{"compound": "initially bare RuAl(110), after adsorbing 12.0 I per nm²", "system": "reaction HI(g) → I(surface) + 1/2 H2(g), 1.00 nm² cell", "method": "rev-vdW-DF2//r²SCAN+rVV10", "remark": "r2SCAN+rVV10 missed its lab check; a rebuilt layer, which a real surface needn't reach; r2SCAN+rVV10's magnetism here may be an artefact", "mean differential reaction energy over the range from zero to this coverage [eV]": -1.18}
{"compound": "Ba₃Ga₂Al₃", "space_group": "P6₃/mmc, #194", "system": "r2SCAN structure", "method": "HSE06 + Boltzmann transport with a constant mean free path", "remark": "the same calculation in r2SCAN missed its lab check; a component's sign depends on the scattering that is assumed", "low-field ordinary Hall constant at 295 K for a field applied along the a direction (positive if hole-like) [×10⁻¹⁰ m³/C]": 10.6, "ordinary part of the weak-field Hall coefficient at 295 K for H//c (R_H < 0 if electron-like) [×10⁻¹⁰ m³/C]": 6.42, "ordinary Hall coefficient R_0 in the weak-field limit at 295 K, averaged over directions (negative for electron-like carriers) [×10⁻¹⁰ m³/C]": 9.20}
{"compound": "electron-attachment-induced fragmentation of vapor-phase SnHF₂ into SnF₂⁻ and neutral H", "method": "PBE0-D3(BJ)//ωB97X-D3(BJ)", "remark": "not checked against measurements", "thermochemical onset at 0 K [eV]": -0.30}
{"compound": "the gas-phase dissociative ionization e⁻ + NO2 → NO⁺ + O + 2 e⁻", "method": "r²SCAN-D4//ωB97X-D3(BJ)", "remark": "not checked against measurements", "thermochemical onset at 0 K [eV]": 13.20}
{"compound": "gaseous SiCp⁺", "system": "singlet, cation of: (cyclopentadienyl)silicon", "method": "ωB97X-D3(BJ)", "energy of zero-point vibrations [eV]": 2.343}
{"compound": "a-InZnO (In:Zn = 1:3)", "system": "Zn atom (neighbours O at 1.91 and 1.94 Å; H at 1.67 and 1.70 Å; nearest metal Zn at 2.79 Å; 1.67 Å from the defect) at an O vacancy holding two H (charge +1; as two H on metals; the missing O was bonded to 4 Zn; nearest metals Zn at 1.7 Å, Zn at 2.0 Å, Zn at 2.5 Å, Zn at 3.2 Å and Zn at 3.5 Å)", "method": "LAK on r²SCAN geometries", "remark": "a learned potential made the glass; the structure isn't a minimum in HSE06; the isotropic part lacks core polarization; this form is never the stable one in HSE06", "isotropic ⁶⁷Zn hyperfine coupling constant [MHz]": -4.9, "smallest-magnitude ⁶⁷Zn A-tensor principal component [MHz]": 11.4, "principal value of A(⁶⁷Zn) with the second-largest magnitude [MHz]": -11.7, "⁶⁷Zn hyperfine coupling A_zz (largest-magnitude principal value) [MHz]": -14.5}
{"compound": "one F atom on free-standing monolayer h-BN with a four-atom hole (one N and its three neighbours) whose 6 rim atoms are replaced by O", "system": "where it lands", "method": "r²SCAN+rVV10", "d_⊥ from the sheet midplane [Å]": 1.75, "QTAIM charge of F [e]": -0.85, "magnetic moment in the PAW sphere of F [μB]": 0.01, "distance from the guest F to the nearest B atom in the sheet [Å]": 1.40, "largest atomic shift in the 2D host lattice [Å]": 0.68, "net spin moment [μB]": 1}
{"compound": "aqueous-phase scission of the germanium–silicon bond in GeH₂(SiH₃)-SiH₃ (a molecular model for SiGe) by the HF₂⁻ ion", "system": "3 further explicit waters, etchant at 1 mol/L, direct path with no adduct", "method": "LC-ωPBE-D3(BJ)/SMD//B3LYP-D4", "remark": "this method missed its lab check", "complexation free energy at 25 °C (reactant complex minus separated reactants) [kJ mol⁻¹]": 28.2, "Gibbs free energy of the transition state (Ge–F formation, Ge–Si cleavage and H transfer) relative to the separated reactants at 25 °C [kJ mol⁻¹]": 172.8, "relative free energy of the product complex (PC) at 25 °C, with the sum of the isolated reactants set to zero [kJ mol⁻¹]": 36.7}
{"compound": "Si–Si bond-breaking reaction of Si(OH)₃-SiH₃, a cluster model for silicon, with HF plus HCl in water", "system": "3 further explicit waters, etchant at 1 mol/L, its parts already together, associative path", "method": "LC-ωPBE-D3(BJ)/SMD//B3LYP-D4", "remark": "this method missed its lab check; the change with temperature is unreliable", "log10 k (Eyring, per bond, k in s⁻¹, 80 °C, 1 M preassociated etchant)": -5.6}
{"compound": "gaseous TaOF3⁺", "system": "doublet, cation of: trifluorooxotantalum", "method": "ωB97X-D3(BJ)", "energy of zero-point vibrations [eV]": 0.241, "lowest harmonic frequency [1/cm]": 33, "highest harmonic frequency [1/cm]": 801}
{"compound": "cleavage of the W–O bond by H₃PO₄ in water for the WO₂(OH)-OWO₂OH cluster model of WO₃", "system": "3 further explicit waters, etchant at 1 mol/L, a path on which the metal first binds the new group", "method": "r²SCAN-D4/SMD//B3LYP-D4", "remark": "this method missed its lab check; rough, as its top isn't a saddle; the metal has fewer neighbors than in many solids, so may react far more easily than its film; the metal may hold too few waters; ωB97M-V's barriers on metals are below measured ones; forms with a further bridge, which can be much lower, were left out", "overall free-energy barrier ΔG‡ (25 °C, largest climb from the reactants or any earlier minimum) [kJ mol⁻¹]": 34.4, "log10 k (Eyring, per bond, k in s⁻¹, 25 °C, 1 M etchant)": 6.8}
{"compound": "t-ZrO₂ (112) slab in vacuum (P42/nmc, 8 cation layers)", "system": "indexed on a 3.6 × 3.6 × 5.2 Å cell, bare", "method": "LDA on r²SCAN+rVV10 geometries", "remark": "not checked against measurements; it may have no barrier to the lower form; only metastable", "surface energy σ (mean of both faces) [J/m^2]": 1.8, "total energy relative to the bulk m-phase (P21/c) [meV per cation]": 573.3, "absolute value of the vacuum-level discontinuity across the film [eV]": 0.02}
{"compound": "amorphous Al2O3 with 7.2 OH per nm²", "system": "reaction Mo(CO)6 → Mo(CO)5* + CO at a full inhibitor layer of HCOOH (bound by HCOOH + OH* → CHO2* + H2O; 4.5 per nm²), 1.11 nm² cell", "method": "optB88-vdW//r²SCAN+rVV10", "remark": "not checked against measurements; from a constrained structure, not a true saddle; one patch of a glass that a learned potential made; the slab has a lower form", "TS energy relative to separated reactants [eV]": 1.72, "E_TS − E_IS, with the adsorbed state as initial state (IS) [eV]": 2.47}
{"compound": "first intermediate in the aqueous cleavage of the Si-O bond of Si(CH3)(OH)2-OSiH3 (a cluster model of a low-k organosilicate) by H2F3⁻", "system": "3 further explicit waters, etchant at 1 mol/L, associative path; at this point: adduct", "method": "ωB97M-V/SMD//B3LYP-D4", "Si-O Wiberg bond order (bond to the leaving group)": 0.69, "IAO-derived charge of the silicon center [e]": 1.83, "leaving O atom charge (IAO) [e]": -1.02, "new-bond Si–F Wiberg index": 0.49}
{"compound": "CrH⁺ → Cr⁺ + H in the gas phase", "method": "ωB97M-V//ωB97X-D3(BJ)", "remark": "not checked against measurements", "E_diss at 0 K [eV]": 1.50}
{"compound": "amorphous InGaZnO₄ generated with a cooling rate of 270 K/ps", "system": "Zn atom (bonded to 3 O; to 4 O without the defect; 2.18 Å from the defect) at an O vacancy holding two H (charge +2; as one H on metal and a hydroxyl; the missing O was bonded to 2 In, 1 Ga and 1 Zn; nearest metals Ga at 1.7 Å, Zn at 2.2 Å, In at 2.3 Å, In at 2.3 Å and In at 3.7 Å)", "method": "r²SCAN", "remark": "such values missed their lab check; a learned potential made the glass", "⁶⁷Zn quadrupole coupling C_Q (eQV_zz/h) [MHz]": 46.7, "quadrupolar asymmetry parameter η_Q": 0.39}
{"compound": "C substituting for Si at the coincidence interface of Si-terminated CoSi2(111) with β-Si3N4(0001)", "system": "one solute atom per 0.49 nm², matched at 4:1 surface cells, rotated by 0°, Si3N4 strained by -1.2% and -1.2%", "method": "RPBE", "remark": "not checked against measurements; an idealized interface, with no sites tried inside the Si3N4", "energy of the solute at its most stable segregation site minus that on a substitutional site in bulk CoSi₂ [eV]": -0.68}
{"compound": "splitting of surface-bound CCHCHC into 2 surface-bound CHC fragments on silicon-terminated NbSi₂(101̄2)", "method": "optB88-vdW//rev-vdW-DF2", "remark": "the same calculation in rev-vdW-DF2 missed its lab check", "forward activation barrier from the adsorbed reactant [eV]": 1.56}
{"compound": "one Pd atom on free-standing monolayer 1H-MoS2 with a 21.8° tilt boundary of pentagons and heptagons, with Mo-Mo bonds", "method": "HSE06+rVV10 on r²SCAN+rVV10 geometries", "remark": "the same calculation in r2SCAN+rVV10 missed its lab check", "binding energy at the global-minimum site with respect to the free atom, positive if bound [eV]": 3.57, "energy at the top of the pass-through barrier, relative to the atom far from the sheet [eV]": -1.61, "energy of the lowest-energy site referenced to the adatom on the pristine sheet [eV]": -1.41, "energy relative to an adatom on the pristine sheet at the transition state for passing through [eV]": 0.55}
{"compound": "gas-phase ion-pair formation e⁻ + i-C3F7CN → (CF3)2CCN⁺ + F⁻ + e⁻", "system": "parent molecule: heptafluoroisobutyronitrile", "method": "PBE0-D3(BJ)//ωB97X-D3(BJ)", "remark": "not checked against measurements", "thermochemical onset at 0 K [eV]": 11.71}
{"compound": "alpha-quartz SiO₂", "space_group": "P3₂21, #154", "system": "O-site P, net spin 0 μB at charge +3 and 1 μB at charge +2", "method": "r²SCAN", "remark": "it has rearranged away from the named sites; one charge is never the lowest (negative U); an unsure charge correction; this method missed its lab check", "(2+/3+) charge transition level above the VBM [eV]": 0.27, "(2+/3+) charge transition level below the CBM [eV]": 6.34}
{"compound": "isolated system of one neutral chromium atom and one neutral lutetium atom", "system": "lowest electronic state found, relative to the separate atoms", "method": "scalar-relativistic LDA", "remark": "not checked against measurements", "V(r = 0.3 Å) [eV]": 9439.6, "V(r = 0.35 Å) [eV]": 6268.8, "V(r = 0.4 Å) [eV]": 4247.3, "V(r = 0.45 Å) [eV]": 2938.7, "V(r = 0.5 Å) [eV]": 2086.5, "V(r = 0.6 Å) [eV]": 1120.2}
{"compound": "4H-SiC", "system": "N-P pair (N_C–P_C), 4H polytype, charge +1, spin 1/2, on the hexagonal site of C and the hexagonal site of C, about C1 symmetry, nucleus: P with 4 Si at 2.15 to 2.20 Å, part of the defect, 2.2 Å from the atom with the most spin", "method": "HSE", "remark": "sensitive to the k-mesh", "site spin magnetisation (Voronoi-cell integration) [electrons]": 0.015, "PAW-sphere s spin population of the atom [electrons]": 0.005, "p-projected spin magnetization within the atom's PAW sphere [electrons]": 0.004, "atomic d spin population ρ_d (PAW sphere) [electrons]": 0.001}
{"compound": "SiH₂Cl₂ on the Sc/Si-terminated ScSi(010) surface (c < a < b setting)", "method": "rev-vdW-DF2", "remark": "this method missed its lab check on binding energies; some starts fell apart, so it may be short-lived", "adsorption Gibbs free energy ΔG_ads(T, p) at T = 200 °C and p = 10 Pa, harmonic approximation [eV]": -1.16, "adsorption Gibbs free energy ΔG_ads(T, p) at T = 300 °C and p = 10 Pa, harmonic approximation [eV]": -0.92, "adsorption Gibbs free energy ΔG_ads(T, p) at T = 400 °C and p = 10 Pa, harmonic approximation [eV]": -0.69}
{"compound": "CH₂CH₂CHC* dissociation to CHCH₂CHC* + H* at the (211) surface of iridium", "method": "optB88-vdW//rev-vdW-DF2", "remark": "not checked against measurements", "reaction energy at infinite separation of the adsorbed species [eV]": -0.25}
{"compound": "the reaction Al(CH3CH(CH2)CH3)Cl2* → AlCl2* + CH3CH(CH2)CH3* on Al/Ir-terminated IrAl(110)", "method": "rev-vdW-DF2", "remark": "an earlier saddle may be higher", "Al–C distance in the transition state, breaking bond [Å]": 2.95, "magnitude of the imaginary frequency at the transition state in the rigid-slab approximation [1/cm]": 22, "Bader charge on the adsorbate in the transition state (net) [e]": 0.36, "zero-point energy correction to the forward activation energy [eV]": -0.04}
{"compound": "interstitial O in a stack of monoclinic ZrO₂(010) between TiN(001) electrodes with 5.5 extra O per nm²", "system": "10.4 Å from the electrode's outer plane at interface 1, in the monoclinic ZrO2, 9.2×10¹³ per cm²", "method": "LAK", "remark": "one site in one model; the defect moves or rebonds away from this site", "defect charge q for the Fermi level at that of the electrode [e]": -2, "Bader electron transfer from the defect to the electrode": -0.71, "Bader charge of the O atom [e]": -1.31}
{"compound": "a-TiO₂ (4.1 OH/nm²)", "system": "reaction C6H11* + H2 → C6H12 + H* at a full inhibitor layer of 3-hexyne (bound by hexyne + H* → C6H11*; 2.7 per nm²), 1.46 nm² cell, gas at 10 Pa", "method": "transition-state theory on optB88-vdW//r²SCAN+rVV10", "remark": "r2SCAN+rVV10 missed its lab check on layers' densities and losses; one patch of a glass that a learned potential made; the loss may only thin the layer; with estimated vibrations", "log₁₀ of the net reaction rate per surface site (s⁻¹) at 150 °C, side reactions ignored": -34.3, "log₁₀ of the net reaction rate per surface site (s⁻¹) at 250 °C, side reactions ignored": -27.3, "log₁₀ of the net reaction rate per surface site (s⁻¹) at 350 °C, side reactions ignored": -22.5, "log₁₀ of the net reaction rate per surface site (s⁻¹) at 450 °C, side reactions ignored": -19.1}
{"compound": "InAl₇N₈", "space_group": "Cm, #8", "system": "Al-site Gd, an ordered alloy, on the 2a site with 4 N neighbours at a mean 1.91 Å", "method": "DD-RSH-CAM", "full width at half maximum of the emission band at 300 K for electron capture at charge +1 [eV]": 0.52}
{"compound": "gas-phase reaction Ag(NEt2) → Ag(NHEt) + C2H4", "method": "r²SCAN-D4//PBE0-D3(BJ)", "remark": "not checked against measurements; the program warned about an electronic state", "enthalpy of activation at 298 K (one step) [kJ mol⁻¹]": 189.0}
{"compound": "Os", "space_group": "P63/mmc", "system": "free-standing 0.69 nm thick (11-20) film, 5 atomic layers", "method": "PBEsol on rescaled r²SCAN geometries", "remark": "not checked against measurements", "E − E_bulk per atom at 0 K [eV per atom]": 1.140, "surface excess energy based on nominal area at 0 K [J/m^2]": 4.48}
{"compound": "bixbyite In2O3", "space_group": "Ia-3", "system": "Sn on In's site, on the 8a site with 6 O neighbours at a mean 2.18 Å", "method": "r²SCAN", "tin Bader net charge at a total defect charge of +1 [e]": 2.54}